Q: What does WC give for Cs2RbCl3 (P-3m1) (remark: doubtful: it includes the strain energy of another functional's geometry)?
A: The energy of mixing from CsCl and RbCl in the Pm-3m structure is 6.342 meV/atom.